Computed values

* Ti2CTeSe in Cmcm, orthorhombic: rev-vdW-DF2 enthalpy of mixing ΔH_mix from the I4/mmm end members Ti2CTe2 and Ti2CSe2 4.998 meV atom⁻¹